We ran GGA-PBEsol on CuNiAl2 [P4/mmm] (remark: doubtful: it includes the strain energy of another functional's geometry) and found that its E_mix (ref. NiAl and CuAl, both Pm3̄m) is -34.83 meV per atom.
When cubic Cu₃NiAl₄ intermetallic [Im3̄m, no. 229] is calculated with GGA-PBEsol (remark: doubtful: it includes the strain energy of another functional's geometry), the E_mix (ref. NiAl and CuAl, both Pm3̄m) is -28.31 meV per atom.